KNa3Ga4Te8 (P422), (100) surface
functional: r2SCAN+rVV10
semilocal EA: 4.96 eV
semilocal ionization energy: 5.53 eV

ordered GeTe0.5Se0.5 (10-14) (R-3m)
functional: r2SCAN+rVV10
remark: the crystal distorts in a learned potential
semilocal EA: 3.87 eV
semilocal ionization energy: 4.07 eV

RaTe (100) (Fm-3m)
functional: r2SCAN+rVV10
semilocal EA: 2.39 eV
semilocal ionization energy: 4.55 eV

Ga2InZnAs3Te (010) (Pc)
functional: r2SCAN+rVV10
semilocal EA: 4.23 eV
semilocal ionization energy: 5.00 eV

MoSr2O5 (011) (P1)
functional: DFT (r2SCAN)
remark: a learned potential puts a cut that couldn't be used 0.11 J/m² lower
semilocal EA: 3.68 eV
semilocal ionization energy: 6.13 eV

β-PbO (Pbcm), (100) surface
functional: r2SCAN+rVV10
semilocal EA: 2.55 eV
semilocal ionization energy: 4.98 eV